DFT results

compound & symmetry & functional & photon energy at which the direct absorption coefficient reaches 1 μm⁻¹ [eV] & computed absorption edge offset above E$_g$ [eV] & photon energy at which the direct absorption coefficient reaches 10 μm⁻¹ [eV] & direct absorption coefficient at 589 nm [per μm] & ideal solar cell efficiency η (thickness L = 0.5 μm, direct absorption) [%] \\
\hline
LaGaTeO$_6$ & P$\bar{3}$1c, #163 & r²SCAN shifted to the HSE06 gap & 5.71 & 0.43 & 6.02 & 0.00 & 0.0 \\
C$_4$H$_{16}$N$_2$O$_{10}$ & P$\bar{1}$, #2 & r²SCAN+rVV10 shifted to the HSE06 gap & 6.45 & 0.14 & 7.61 & 0.00 & 0.0 \\
CsAlVF$_6$ & Imma, #74 & r²SCAN+U shifted to the HSE06 gap & 4.85 & 1.36 & 10.02 & 0.00 & 0.0 \\
Fr2IBr & R-3m & r²SCAN+rVV10 shifted to the HSE06 gap & 4.64 & 0.04 & 5.49 & 0.00 & 0.0 \\
K2MnF5 & C2/c & r²SCAN+U shifted to the HSE06 gap & 6.24 & 2.20 & 6.91 & 0.00 & 0.0 \\
CaLa2HfO6 & P21/c & r²SCAN shifted to the HSE06 gap & 6.49 & 0.13 & 6.71 & 0.00 & 0.0 \\
Ca$_5$MnO$_6$ & C2/m, #12 & r²SCAN+U shifted to the HSE06 gap & 5.08 & 0.64 & 5.93 & 0.00 & 0.0 \\
RbNaPtF6 & P312 & r²SCAN shifted to the HSE06 gap+SOC & 5.53 & 0.72 & 7.73 & 0.00 & 0.0 \\
BiCmI$_6$ & C2, #5 & r²SCAN+rVV10 shifted to the HSE06 gap & 3.70 & 0.29 & 3.91 & 0.00 & 0.5 \\
K2SnO3 & Pnma & r²SCAN shifted to the HSE06 gap & 4.08 & 0.15 & 4.90 & 0.00 & 0.0 \\
Ba$_2$SrBi$_6$Ta$_6$O$_{27}$ & Immm, #71 & r²SCAN shifted to the HSE06 gap+SOC & 3.69 & 0.53 & 4.36 & 0.00 & 0.6 \\
SrSnS$_3$ & R$\bar{3}$, #148 & r²SCAN+rVV10 shifted to the HSE06 gap & 2.95 & 0.37 & 3.11 & 0.00 & 5.2 \\